Task: estimate the ωB97M-V/SMD//B3LYP-D4 with no outer waters result for [La(C6H4O2)2(H2O)5]− in water (distorted capped square antiprismatic, singlet, ligand bound by 4 phenolic O; ligand, in any protonation state: catecholate).
Answer: partial charge on La from IAO population analysis 1.59 e, mean intrinsic atomic orbital charge per catecholate ligand -1.40 e, mean IAO fragment charge per aquo ligand 0.04 e and max q_IAO(H) 0.417 e

Q: What does r²SCAN-D4/SMD//B3LYP-D4 give for aqueous-phase rupture of the Mo–N linkage in MoO2(OH)-NHMoO2OH, a molecular model of surface-oxidised molybdenum nitride, by HF together with H3O⁺ (route starting with metal binding of the new group, in 1 M pre-associated etchant with 3 extra explicit solvent waters) (remark: this method missed its lab check; the metal has fewer neighbors than in many solids, so may react far more easily than its film; the metal may hold too few waters; ωB97M-V's barriers on metals are below measured ones; forms with a further bridge, which can be much lower, were left out)?
A: The maximum Gibbs energy rise from the reactants or any minimum to a later transition state at 25 °C is 27.2 kJ mol⁻¹ and the log₁₀(k_TST/s⁻¹) per bond (25 °C, [preassociated etchant] = 1 M) is 8.0.